First-principles data

## Nb2ReCoB3 (130) (space group Cmcm)
DFT-r2SCAN results
E_surf: 2.84 J/m^2

## Sr3VO6 (021) (space group Cmc2_1)
DFT-r2SCAN results
remark: may be polar
E_surf: 0.64 J/m^2

## AgScO2 (01-12) (space group R-3m)
DFT-r2SCAN results
remark: perhaps lowered by a distortion
E_surf: 0.74 J/m^2

## normal spinel MgAl2O4 (311)
DFT-r2SCAN results
remark: may be polar
E_surf: 2.04 J/m^2
expt.: MgAl2O4 (spinel, Fd-3m): mean surface energy 1.8 J/m² (surface enthalpy, derived indirectly, oxide melt solution calorimetry)

## Mg3MoN4 (1-21) (space group P-1)
DFT-r2SCAN results
E_surf: 1.12 J/m^2

## TaNb2N5 (space group Cmcm), (110) surface
DFT-r2SCAN results
E_surf: 1.12 J/m^2

## GaSe (210) (space group Pa-3)
r2SCAN+rVV10 results
E_surf: 0.36 J/m^2

## K3Na2SiP3 (110) (space group P2_1/c)
DFT-r2SCAN results
E_surf: 0.34 J/m^2

## Fe3GaRh2O9 (10-13) (space group P6_3/mcm)
r2SCAN+U results
remark: may be polar
E_surf: 1.55 J/m^2

## Nb6NiCu (space group Pm-3), (111) surface
DFT-r2SCAN results
E_surf: 2.30 J/m^2

## Mn2Ir2Al (space group I4/mmm), (107) surface
DFT-r2SCAN results
E_surf: 1.96 J/m^2

## MnPdPt (012) (space group Pnma)
DFT-r2SCAN results
E_surf: 1.87 J/m^2

## Y2BiSe (space group P63/mmc), (10-13) surface
DFT-r2SCAN results
E_surf: 0.83 J/m^2

## Hf2VRu3 (0001) (space group P-3m1)
DFT-r2SCAN results
E_surf: 2.42 J/m^2

## Sc4In2O9 (0001) (space group P-3c1)
DFT-r2SCAN results
E_surf: 1.54 J/m^2

## NaBaFe3O6 (110) (space group Ia-3)
r2SCAN+U results
remark: perhaps lowered by a distortion
E_surf: 0.73 J/m^2

## Mn3Al (21-30) (space group P6_3/mmc)
DFT-r2SCAN results
E_surf: 1.73 J/m^2

## TiCo2Be (101) (space group P4/mmm)
DFT-r2SCAN results
E_surf: 2.71 J/m^2

## BeS (11-20) (space group P6_3mc)
DFT-r2SCAN results
E_surf: 0.67 J/m^2

## Ni2Pd2Au (space group P-3m1), (0001) surface
DFT-r2SCAN results
E_surf: 1.26 J/m^2

## rutile NiO2 (211)
DFT-r2SCAN results
remark: perhaps lowered by a distortion
E_surf: 1.24 J/m^2

## perovskite CaSnO3 (010)
DFT-r2SCAN results
E_surf: 1.39 J/m^2

## Nb6BiSb (space group Pm-3), (110) surface
DFT-r2SCAN results
E_surf: 1.96 J/m^2

## BaSr7Ti4Tc4O24 (110) (space group Pmmm)
DFT-r2SCAN results
E_surf: 1.29 J/m^2

## LiSi2N3 (010) (space group Cmc2_1)
DFT-r2SCAN results
E_surf: 2.12 J/m^2

## Ti4MoNi3 (100) (space group Cmcm)
DFT-PBEsol results
E_surf: 2.23 J/m^2

## Ti3Mn3Ge2Si (20-21) (space group P-62m)
DFT-r2SCAN results
E_surf: 1.95 J/m^2

## Be4Ga2Ge3SiN10 (001) (space group P2_1)
DFT-r2SCAN results
E_surf: 2.15 J/m^2

## Sr2PdO3 (001) (space group Immm)
r2SCAN+rVV10 results
E_surf: 0.89 J/m^2

## TaRe4C5 (053) (space group Amm2)
DFT-r2SCAN results
E_surf: 3.45 J/m^2

## Co7NiSi16 (331) (space group Fm-3m), no spin
DFT-r2SCAN results
E_surf: 1.89 J/m^2

## TaOI2Br (10-1) (space group Cm)
r2SCAN+rVV10 results
E_surf: 0.14 J/m^2